- Si⁴⁺–O–Si⁴⁺ diffusion path of aluminum across site 27 (Si–O–Si = 137°) in a-SiO₂ structure B: HSE06 (VASP, on relaxed structures) hop reaction energy (EFS − EIS) 0.200 eV, migration barrier 0.564 eV
- Ge jump between two O neighbors of Si⁴⁺ in Si(001)/SiO₂ interface model A (site 32, Si-O-Si bond angles of 167° and 165°): PET-MAD (a learned potential) hop reaction energy (EFS − EIS) 0.0532 eV, migration barrier 0.479 eV
- O hopping along Si⁰-Si³⁺-O at a rough Si(001)/SiO2 interface (entry 1: Si-Si 2.35 Å, Si-O-Si 115°): PET-MAD (a learned potential) hop reaction energy (EFS − EIS) 6.17 eV, migration barrier 6.17 eV
- Si⁰ → Si³⁺ → O diffusion pathway of B at the Si(110)/SiO₂ interface (model E, entry 1, Si–Si = 2.34 Å, Si–O–Si = 115°, charge state +1): PET-MAD (a learned potential) hop reaction energy (EFS − EIS) 0.361 eV, migration barrier 0.923 eV
- carbon hopping along O-Si⁴⁺-O at the +4.5%-strained Si(001)/SiO₂ interface (model A, around site 31, Si-O-Si bond angles of 161° and 148°): HSE06 hop reaction energy (EFS − EIS) -0.444 eV, migration barrier 2.26 eV